{"compound": "bare Ru(0001) versus amorphous TiO2 with 4.1 OH per nm²", "system": "initial uptake of bis(ethylcyclopentadienyl)ruthenium after the inhibitor (dimethylamino)trimethylsilane (100 Pa; a full layer wherever it stays), precursor at 10 Pa", "method": "transition-state theory on optB88-vdW//r2SCAN+rVV10 (no better than guessing on published processes)", "remark": "r2SCAN+rVV10 missed its lab check on sticking probabilities; first steps on ideal surfaces, not a film's selectivity; one patch of a glass that a learned potential made; this approach missed its lab check on selectivity; uptake on Ru(0001) is rough; uptake on TiO2 is rough", "log10 of the uptake rate on Ru(0001) over that on TiO2 (150 °C)": 39.1, "log10 of the uptake rate on Ru(0001) over that on TiO2 (250 °C)": 31.6, "log10 of the uptake rate on Ru(0001) over that on TiO2 (350 °C)": 26.6}